* reaction Ru(CH2CHCHCH2)(PhEt)(g) + 12 (CH3)2NNH2(g) → Ru(s) + 12 CH3NCH2(g) + 12 HCN(g) + 20 H2(g), PhEt: ethylbenzene: rev-vdW-DF2 (remark: this method missed its lab check, putting depositions too far uphill) reaction energy from total electronic energies 22.03 eV, ΔG_rxn (200 °C, each gas at 1 bar) -5.37 eV, ΔG_rxn (300 °C, each gas at 1 bar) -9.87 eV, ΔG_rxn (400 °C, each gas at 1 bar) -14.43 eV
* reaction Mo(acac)3(g) + 9/4 Zn(C2H5)2(g) → Mo(s) + 9/4 Zn(g) + 9/4 CHCCCH(g) + 9/2 C2H4(g) + 6 CO(g) + 21/2 H2(g), acac: acetylacetonate: r2SCAN+rVV10//rev-vdW-DF2 (remark: this method missed its lab check, putting depositions too far uphill) reaction energy from total electronic energies 29.22 eV, ΔG_rxn (200 °C, each gas at 1 bar) 11.43 eV, ΔG_rxn (300 °C, each gas at 1 bar) 8.35 eV, ΔG_rxn (400 °C, each gas at 1 bar) 5.25 eV